Simulation summary

Crystal & Symmetry & Method & Lowest optical-branch frequency at the BZ center (negative for an imaginary mode) [cm-1] \\
\hline
Ti$_{2}$Bi$_{5}$O$_{12}$ & C2/m & DFT (r2SCAN) & -67.22 \\